Calculated properties

We ran r2SCAN meta-GGA on Na4LiNp3N8 (R-3m) and found that its electron DOS mass mde is 30 m0, its electron effective density of states (Nc) at 300 K is 4.1e+21 cm^-3, its spacing of the two lowest conduction bands in the spin channel of the CBM is 0.00 eV, its hole effective mass mh* is 3.1 m0, its m*_DOS,h is 3.1 m0 and its effective density of states in the valence band at 300 K is 1.3e+20 cm^-3.
We ran r2SCAN meta-GGA on LiPbUS₄ (No. 74) and found that its electron DOS mass mde is 6.5 m0, its electron effective density of states (Nc) at 300 K is 4.2e+20 cm^-3, its spacing of the two lowest conduction bands in the spin channel of the CBM is 0.00 eV, its hole effective mass mh* is 1.1 m0, its m*_DOS,h is 3.6 m0 and its effective density of states in the valence band at 300 K is 1.7e+20 cm^-3.
When Rb₄Ca₃Cl₁₀ (No. 139) is calculated with r2SCAN+rVV10, the electron DOS mass mde is 0.46 m0, the electron effective density of states (Nc) at 300 K is 7.8e+18 cm^-3, the energy difference between the first and second conduction bands is 0.27 eV, the hole effective mass mh* is 5.1 m0, the m*_DOS,h is 5.9 m0 and the effective density of states in the valence band at 300 K is 3.6e+20 cm^-3.
We ran r2SCAN+U on CaMg₁₄NiO₁₆ (No. 47) and found that its electron DOS mass mde is 13 m0, its electron effective density of states (Nc) at 300 K is 1.1e+21 cm^-3, its spacing of the two lowest conduction bands in the spin channel of the CBM is 0.25 eV, its hole effective mass mh* is 8.8 m0, its m*_DOS,h is 8.5 m0 and its effective density of states in the valence band at 300 K is 6.2e+20 cm^-3.